Computed values

ordered Ta$_{0.75}$Nb$_{0.25}$N [C2, no. 5]
functional: PET-OMAD-S (machine-learned potential)
formation energy: -1.29 eV per atom

SnZrSe$_{4}$ [P$\bar{3}$m1, no. 164], neutral Se vacancy ($\mathrm{V_{Se}}$) (site 1 of 4), 36-site supercell
functional: LDA
calculated gap between filled and empty levels: 0.178 eV